Calculated properties

| compound | case | theory | remark | quadrupole coupling C_Q of ¹⁷O [MHz] |
|---|---|---|---|---|
| amorphous InGaZnO4 of low density (4.75 g/cm³) | O atom (bonded to 2 In and 1 Zn; 3.14 Å from the defect) at an O vacancy holding one H (charge +1; as H on metal; the missing O was bonded to 2 Ga and 1 Zn; nearest metals Zn at 2.0 Å, Ga at 2.5 Å, Ga at 3.3 Å, In at 3.6 Å and In at 3.7 Å) | HSE06 on r²SCAN geometries | such values missed their lab check; a learned potential made the glass; includes a lasting rearrangement of the glass | 6.31 |